Formula & System & Method & Remark & Result \\
\hline
InAlP$_2$:Te (space group P-4m2) with Te substituting 3.12% of P, [Te_P] = 6.8×10²⁰ cm⁻³ & ordered alloy, periodically repeated neutral dopants, lattice constants fixed at the undoped r2SCAN values, no SOC & r2SCAN & the same calculation in HSE06 missed its lab check & rigid-band electron optical effective mass of the undoped host at equal carrier density 0.429 m₀; unscreened plasma energy E$_p$ for an equal density of conduction electrons in the frozen band structure of the undoped crystal 1.48 eV \\
Be-doped InAlP$_2$ (P-4m2, 1.4×10²¹ cm⁻³, 12.5% of Al sites substituted) & ordered alloy, periodically repeated neutral dopants, lattice constants fixed at the undoped r2SCAN values, no SOC & LAK on r²SCAN geometries & the same calculation in HSE06 missed its lab check & optical mass m$_{opt}$ of the pristine host in the rigid-band approximation (RBA) at equivalent hole doping 0.733 m₀; unscreened free-carrier plasma energy from rigid emptying of the undoped host's valence bands to the same hole concentration 1.60 eV \\